DFT results

When C10H8BrN3O2 (P2_1/m) (under biaxial strain of -1% in the (001) plane) is calculated with rVV10, the total energy per atom referenced to zero strain is 0.247 meV atom⁻¹ and the average in-plane stress (σ_xx + σ_yy)/2 (tensile > 0) is -0.387 GPa. We ran DD-RSH-CAM on C4H10Cl2N6O4Zn (P2_1/c) and found that its calculated VBM–CBM gap is 8.76 eV. When NiCO5 (P1) (spins 90° spiral) is calculated with HSE (remark: doubtful: the run may have ended in a false, metastable or unconverged electronic or spin state), the ΔE with respect to the FM-start solution is 6.826 meV per Ni atom. When Ti3Cu4SiGe (P-62c) is calculated with PET-OMAD-S (machine-learned potential), the S-wave velocity of the polycrystalline material is 3.244 km s⁻¹ and the Θ_D (elastic) is 452.0 K. We ran WC on Cd2Mg4S5Se (P3m1) (remark: doubtful: it includes the strain energy of another functional's geometry) and found that its formation energy is -1.15 eV atom⁻¹. When NiPd2Fe (P4/mmm) (+2% biaxial strain in the (001) plane) is calculated with GGA-PBEsol, the orbital contribution to the magnetic moment of the most magnetic element is 0.070 Bohr magnetons, the total energy per atom referenced to zero strain is 6.888 meV atom⁻¹ and the average in-plane stress (σ_xx + σ_yy)/2 (tensile > 0) is 4.012 GPa. When KNbO3 (Pm-3m) (-0.5% uniaxial strain along [001]) is calculated with HSE (remark: doubtful: two programs disagree under PBEsol), the extinction coefficient k at 193 nm is 1.224. We ran GGA-PBEsol on Mg2O6SrU (R-3) and found that its Voigt–Reuss–Hill shear modulus is 55.34 GPa, its E_Hill is 144.2 GPa, its single-crystal elastic constant C11 is 199.2 GPa, its single-crystal elastic constant C12 is 81.34 GPa and its single-crystal elastic constant C13 is 77.41 GPa.